Calculated properties

- Ga2Al4N3P3 [Cm]: DD-RSH-CAM computed widest gap near the Fermi level 1.170 eV, computed gap between filled and empty levels 1.170 eV
- LiAuH2 [R-3m], (11-20) surface plane, slab thickness = 11.0 Å: optB86b-vdW ionization potential 5.04 eV
- RbO2F2 [C2/m], (010) surface plane, slab thickness = 8.8 Å: optB86b-vdW (remark: doubtful: it includes the strain energy of another functional's geometry) surface energy 0.07 J/m²
- Rh5Pt2 [I4/mmm], (100) surface plane, slab thickness = 6.7 Å: DFT-HSE06 work function 4.76 eV
- CaSe2O5 [C2/c]: r2SCAN+D3(BJ) energy of formation -1.59 eV per atom
- ThSi2-type YSi2 [I41/amd], Pd substituting for Si, 1 in 20: vdW-DF3-opt1 (remark: doubtful: it includes the strain energy of another functional's geometry) substitution energy -2.41 eV
- Bi5SbSe3Te6, sheet: DFT-r2SCAN (remark: doubtful) electron affinity 4.67 eV
- L12 AlCu3 [Pm-3m]: DFT-PBEsol volume 12.0 Å³ per atom
- Ti3Te4 [C2/m]: DFT-PBEsol volume 23.0 Å³ per atom
- Sr3Mg2 [P4/mbm], K substituting for Sr (14-fold site), 1 in 24: r2SCAN+SOC (remark: doubtful: it includes the strain energy of another functional's geometry) substitution energy 0.50 eV
- Zr2TiCu [P4/mmm]: r2SCAN+D3(BJ)-ATM computed band gap 0.00 eV
- ZrNb4Mn5 [P4/mmm]: DFT (LDA) density of states within about 0.2 eV of the Fermi level 0.630 states/eV per atom